Computed values

We ran GGA-PBE on Cs2SnI3Cl3 in Fmm2 and found that its energy of mixing from Cs2SnI6 and Cs2SnCl6 in the Fm-3m structure is 18.31 meV/atom.